Calculated properties

Compound, System, Theory, Remark, Result
V_O defect in a stack of a-Al2O3 sandwiched between W(110) electrodes, "interface 2, a-Al2O3 side, 8.4 Å from the electrode's surface plane, site bonded to 3 Al, 8.8×10¹³ /cm²", HSE06 hybrid DFT, one site in one model; unstable Bader basins, number of Bader electrons that the electrode gains from the defect 0.59
N on O's site in a stack of monoclinic HfO2(010) between TiN(001) electrodes, "4.3 Å from the electrode's outer plane at interface 1, in the monoclinic HfO2, at a site bonded to 3 Hf, 9.4×10¹³ per cm²", HSE06 hybrid DFT, one site in one model; includes another atom's leaving its site, "number of Bader electrons that the electrode gains from the defect -0.50; length of the N atom's shortest bond, to Hf 2.09 Å; Bader charge of the N atom -1.81 e"